- double perovskite Sr2MgReO6: r²SCAN formation enthalpy -2.72 eV/atom
- B5 Mn4 Mo1 [Cmcm]: r²SCAN formation enthalpy -0.44 eV/atom